We ran r2SCAN+rVV10 on Al2VTe4 (No. 164) and found that its ρ is 4.88 g/cm3 and its atomisation energy per atom is 3.76 eV per atom.